| formula | space group | case | functional | volume per atom [Å3/atom] |
|---|---|---|---|---|
| PdNiNb | Pmmm, #47 | superlattice, 1/1 stacking | LDA | 13.7 |